First-principles data

DFT-r2SCAN gives NpIr2 in Fd-3m a magnetic moment of 1.19 μB/atom.
r2SCAN+U gives CoAsO4 in Cmcm (element: Li) a mean voltage of filling it with Li of 4.26 V and a capacity on filling it with Li of 131 mAh/g.
DFT-r2SCAN predicts that Co4AlP3 in Pmc21 has a calculated band gap of 0.00 eV.
DFT-r2SCAN gives Cs4KAuSn4 in I-4 a density of 3.25 g/cm³ and a cohesive energy of 2.24 eV/atom.